{"formula": "thulium chromium oxide (TmCrO3)", "sg": "Pnma, orthorhombic", "case": "(121) face", "xc": "band alignment (HSE06, as a correction to r²SCAN+U+rVV10)", "remark": "about 0.3 eV less on a face of like energy; 4f levels left out", "Ev(GaAs) − Ev (HSE06, lowest-energy facet) [eV]": 1.61}
{"formula": "α-quartz-type GaAsO4", "sg": "P3121", "case": "neutral O vacancy, O-rich", "xc": "r2SCAN meta-GGA", "ΔEf [eV]": 2.86}
{"formula": "potassium indium sulfide (KIn5S8)", "sg": "C2/m, monoclinic", "xc": "r2SCAN meta-GGA", "shear modulus G [GPa]": 19, "E-modulus [GPa]": 49}
{"formula": "BrErSe", "sg": "Pmmn, orthorhombic", "xc": "HSE06 hybrid DFT", "remark": "4f levels left out", "computed band gap [eV]": 3.12}
{"formula": "calcium platinum oxide (Ca4PtO6)", "sg": "R-3c, rhombohedral", "xc": "r2SCAN meta-GGA", "net magnetic moment μ [μB per atom]": 0.00}
{"formula": "ordered W0.25Mo0.75Se2", "sg": "P-6m2, hexagonal", "case": "As-for-Se substitution (As_Se)", "xc": "the study of a defect (r²SCAN+rVV10, against HSE06's band edges)", "defect formation energy (DFE) with EF at the center of the band gap, under defect-favoring growth conditions [eV]": 0.32}
{"formula": "scandium oxide (Sc16O15)", "sg": "R-3m, rhombohedral", "case": "(10-14) face", "xc": "r2SCAN meta-GGA", "remark": "on the ScO side of (10−14), next to Sc", "r2SCAN activation energy for dissociation of adsorbed CH4 [eV]": 0.78, "dissociative adsorption barrier of gas-phase CH4 (r2SCAN) [eV]": 0.618, "r2SCAN final-state (FS) energy of CH4 split into neighbouring adsorbates [eV]": -1.03, "r2SCAN transition-state energy for CH4 dissociation [eV]": 0.62}
{"formula": "intermetallic Co5Ru11", "sg": "P4/mmm, tetragonal", "xc": "r2SCAN meta-GGA", "crystal density [g/cc]": 11.52, "decomposition energy (negative if stable) [meV per atom]": 240, "cohesive energy (E_coh) [eV per atom]": 5.57, "Fermi-level density of states [per eV per atom]": 1.05}